Calculated properties

## wurtzite AlN in P6_3mc, Si_Al–Ti_Al center, charge 0, spin 1, about C1 symmetry, nucleus: Al with 4 N at 1.83 to 1.97 Å, 3.14 Å from the atom with the most spin
r²SCAN on HSE06 geometries results
remark: the isotropic part lacks core polarization
isotropic component of the aluminum-27 hyperfine interaction: 8.64 MHz
axial part b of the aluminum-27 hyperfine interaction (A∥ = A_iso + 2b): 0.64 MHz

## corundum (Al2O3), Si_Al–Y_Al center, charge 0, spin 1/2, about C3 symmetry, nucleus: Al with 6 O at 1.79 to 2.00 Å, 3.76 Å from the atom with the most spin, mean of 3 alike
PBEsol on HSE06 geometries results
remark: this charge is never the stable one; the isotropic part lacks core polarization
isotropic component of the aluminum-27 hyperfine interaction: 14.2 MHz
axial part b of the aluminum-27 hyperfine interaction (A∥ = A_iso + 2b): 0.93 MHz